Calculated properties

Formula & Case & Theory & Remark & Core-level O 1s binding energy (from the vacuum level of the adsorbate-free surface, calibrated to one measured line) [eV] & Core-level O 1s binding-energy shift (relative to the substrate's own line) [eV] \\
\hline
amorphous SiO2 with 4.1 OH per nm² & surface O atom (bonded to Si, and to Si of the adsorbate; 0.4 Å below the adsorbate-free surface's top heavy atom) beside the adsorbed product of the step O-H* + SiMe3(OEt) → O-SiMe2(OEt)* + CH4, coverage 0.69 per nm² & PBEsol ΔSCF on r2SCAN+rVV10 geometries & its lab check passed, but had no case like this; one small patch, and a learned potential made the glass; the surface is metastable, as it has a lower form; the product may have lower forms & 537.77 & -0.39 \\